crystal; space group; case; theory; ΔEf [eV per atom]; expt.
La7Cu16TaO32; P2; -; r2SCAN+U; -1.9; -
Ta8W4AsS23; Cm; -; r2SCAN; -1.0; -
CsCo3InSn4; P6/mmm; -; r2SCAN+rVV10; -0.1; -
YBiSc2S6; R3; -; HSE06; -1.7; -
PbSn3Nb4O12F4; P2/c; -; r2SCAN+rVV10; -2.6; -
Ir2SnTe; P-6m2; -; r2SCAN; -0.1; -
Ba3InAs3; Pnma; -; r2SCAN+rVV10; -1.2; -
Ti2Ru4SnSi; I41/amd; -; r2SCAN+rVV10; -0.8; -
Ge3N4; P63/m; -; r2SCAN; -0.1; Ge3N4 (phase not stated): formation enthalpy -65.3 kJ/mol, or -0.0967 eV/atom (298 K)
Y2Be2MnSi2O10; P21/c; -; r2SCAN+U; -3.3; -
Pb4Ir4O13; F-43m; -; r2SCAN; -1.1; -
BiScO2; R-3m; -; r2SCAN; -2.5; -
Cu3Ge2Nb2O12; C2/m; -; r2SCAN+U; -1.9; -
BaSr8CaBe4Ti2N12; P4/nmm; -; r2SCAN; -1.1; -
dysprosium sesquioxide (Dy2O3); R-3m; -; r2SCAN; -3.7; Dy2O3 (Ia-3): formation enthalpy -1863.1 kJ/mol, or -3.8619 eV/atom (298 K)
Fe14GaSi; P4/mmm; -; r2SCAN; 0.0; -
GaMo7Si15AsO48; P1; -; r2SCAN+U; -2.6; -
TiMnAs; Pnma; -; r2SCAN; -0.8; -
Zr14O3N13; Pm; -; PBEsol; -2.1; -
Nb4MoGe5Sb5; P4/nmm; -; r2SCAN; -0.3; -
NiPd4Pt8Al; Amm2; -; r2SCAN; -0.2; -
BeB2O4; I-4; -; r2SCANh; -2.7; -
Ba7ZnNb16O48; Pm; -; r2SCANh; -3.1; -
WMo2C2O2; R-3m; -; r2SCAN; -0.7; -
trinickel diborate (Ni3(BO3)2); Pnnm; -; r2SCAN+U; -1.9; -
In3AlAs4; P-43m; -; HSE06+D3; -0.3; -
Bi2TeS2; Pnma; -; rev-vdW-DF2; -0.3; -
yttrium oxyorthogermanate (Y2GeO5); C2/c; -; r2SCAN; -3.2; -
cobalt monoselenide (CoSe); F-43m; -; r2SCAN+rVV10; -0.3; CoSe (P63/mmc): formation enthalpy -14.6 kcal/mol (298 K)
Mn4PtB4; Immm; -; r2SCAN; -0.5; -
Mo8Tc16AlSi7H; Cm; no spin; r2SCAN; -0.3; -
CuCoTe2; P-3m1; -; r2SCAN+rVV10; 0.0; -